Calculated properties

With DFT (PBEsol), we obtain for a neutral bromine monovacancy (V_Br) (site 1 of 3) in NbTeBr3 (#13) (40-atom cell, from the pure elements) (remark: doubtful: it includes the strain energy of another functional's geometry) an E_form of 2.54 eV.

With r2SCAN meta-GGA, we obtain for ZnWO4 (zinc tungsten oxide) (#14) a closest atom–atom distance of 1.857 Å.

Calculations on Rb2SbF5 (rubidium pentafluoroantimonate(III)) (#63) with HSE06 hybrid DFT yield an atomic volume of 20.1 Å³ per atom.

Calculations on VTa2NbC4 (#160) with HSE06 hybrid DFT yield a DOS near E_F (about ±0.4 eV) of 0.319 states/eV per atom.

With SOGGA, we obtain for silver at the magnesium position (Ag_Mg) in Sr2MgZn (#225) (1 in 8) a DOS near E_F (about ±0.4 eV) of 0.806 states/eV per atom.

With HSE06 hybrid DFT, we obtain for a neutral aluminum monovacancy (V_Al) in Co3Ga2Al (#123) (24-atom cell) a DOS near E_F (about ±0.4 eV) of 0.188 states/eV per atom.

Calculations on a sheet of MgSnGe2O6 (R3) (2 layers) with HSE06 hybrid DFT (remark: doubtful) yield an electron affinity χ of 2.24 eV.

Calculations on CaCu3Si4O12 (#204) with GAM yield an E_form of -1.61 eV/atom.

With r2SCAN+rVV10, we obtain for a neutral silver monovacancy (V_Ag) in Mg3Pd2Ag3 (#189) (24-atom cell, from the pure elements) an E_form of 1.04 eV.

With r2SCAN meta-GGA, we obtain for a neutral nickel monovacancy (V_Ni) (site 3 of 3) in PtNi3O6 (#146) (40-atom cell) an average nearest-neighbor outward relaxation at the defect site of 0.054 Å and a maximum host-atom displacement Δr_max of 0.108 Å.

With DFT (PBEsol), we obtain for Al substituting for Cd in MgCdZnS3 (C2) (1 in 5) (remark: doubtful: it relaxed to a cell whose proportions differ from the given one's by over 8%) a computed maximum gap around the Fermi energy of 1.984 eV and a computed gap between the highest occupied and lowest unoccupied levels of 0.000 eV.

Calculations on a neutral scandium monovacancy (V_Sc) (next to 2 C and 1 N) in Sc8C3N (#166) (24-atom cell) with DFT (PBEsol) yield a DOS near E_F (about ±0.4 eV) of 0.751 states/eV per atom.

Calculations on In5As2Sb3 (#12) with DFT (PBEsol) yield a closest atom–atom distance of 2.801 Å.

With HSEsol, we obtain for the (11-20) surface of CoAuIn (P3m1) (4.4 Å film) (remark: doubtful: it includes the strain energy of another functional's geometry) an E_surf of 0.84 J m⁻².

With PBEsol+DMFT, we obtain for the (010) surface of Fe2P2O7 (C2/m) (4.0 Å film) a largest local d moment surviving at long times in the paramagnet of 3.860 Bohr magnetons and a largest instantaneous d-shell magnetic moment of 3.879 Bohr magnetons.

With MACE-MPA-0 (machine-learned potential), we obtain for Sr2Bi2O5 (#62) an atomic volume of 20.4 Å³ per atom.

Calculations on a neutral chlorine monovacancy (V_Cl) in RbMgBiCl6 (#149) (27-atom cell) with r2SCAN meta-GGA yield an average nearest-neighbor outward relaxation at the defect site of 0.104 Å and a maximum host-atom displacement Δr_max of 0.513 Å.

Calculations on nitrogen at the oxygen position (N_O) (3-fold site) in SrMgS2O8 (#148) (1 in 24) with DSH yield a computed gap between the highest occupied and lowest unoccupied levels of 6.007 eV, a total magnetic moment per cell of 1 Bohr magnetons and a highest spin moment of any atom of 0.571 Bohr magnetons.

Calculations on a neutral platinum monovacancy (V_Pt) (next to 4 Cu and 8 Pt) in L13 Pt3Cu (32-atom cell) with HSEsol yield a DOS near E_F (about ±0.4 eV) of 0.620 states/eV per atom.

Calculations on HfTiCu(1 1 0) (#129) (8.6 Å film) with MACE-MPA-0 (machine-learned potential) yield an E_surf of 1.67 J m⁻².

With HSE06 hybrid DFT, we obtain for a neutral O vacancy (site 2 of 8) in MgCd2Zn5O8 (Pm) (32-atom cell, from the pure elements) an E_form of 4.15 eV.

Calculations on K-site Rb (site 2 of 3) in Cu2NaK3P2 (Pm) (1 in every 12 substituted) with PET-MAD-S 1.6 (machine-learned potential) yield an energy of substitution of 0.25 eV.

With r2SCAN meta-GGA, we obtain for neutral gold on the chromium site (Au_Cr) in CrAu2 (#139) (24-atom cell, Au-rich) an E_form of 0.21 eV.

Calculations on Y substituting for Gd (site 2 of 2) in GdInO3 (P63cm) (1 in 6) with DD-r2SCANH yield a computed maximum gap around the Fermi energy of 4.118 eV, a computed gap between the highest occupied and lowest unoccupied levels of 4.118 eV, a total magnetic moment per cell of 35 Bohr magnetons and a highest spin moment of any atom of 6.802 Bohr magnetons.

Calculations on a neutral cobalt monovacancy (V_Co) in NbFeCo4 (#216) (24-atom cell) with DFT (PBEsol) yield a DOS near E_F (about ±0.4 eV) of 1.253 states/eV per atom, a spin polarization ratio near the Fermi energy of -55.83 %, a total magnetic moment per cell of 25.84 Bohr magnetons and a highest spin moment of any atom of 2.597 Bohr magnetons.

With r2SCAN+SOC, we obtain for strontium at the calcium position (Sr_Ca) in CaRuZn (#12) (1 in 12) (remark: doubtful: it includes the strain energy of another functional's geometry) an energy of substitution of 0.63 eV.

Calculations on phosphorus at the selenium position (P_Se) (next to 2 Pt and 1 Te) in Pt2SSe2Te (#4) (6.25% P) with r2SCAN-L yield a computed maximum gap around the Fermi energy of 0.636 eV and a computed gap between the highest occupied and lowest unoccupied levels of 0.157 eV.

Calculations on bismuth at the tin position (Bi_Sn) in La3Y2Sn3 (#193) (1 in 12) with r2SCAN meta-GGA yield a DOS near E_F (about ±0.4 eV) of 0.875 states/eV per atom.

Calculations on CaCu9Cd2 (P4/mbm) with HSE06 hybrid DFT yield a computed E_g of 0.00 eV.

With HSE06 hybrid DFT, we obtain for neutral magnesium on the cadmium site (Mg_Cd) (site 1 of 3) in MgCd6ZnS8 (#111) (32-atom cell) a computed maximum gap around the Fermi energy of 2.612 eV and a computed gap between the highest occupied and lowest unoccupied levels of 2.612 eV.

With HISS, we obtain for ScIn3GaN5(11-20) (#160) (5.2 Å film) a computed E_g of 2.05 eV.

With DFT (PBEsol), we obtain for CaPdSeO6(11-20) (#149) (10.0 Å film) a computed E_g of 0.34 eV.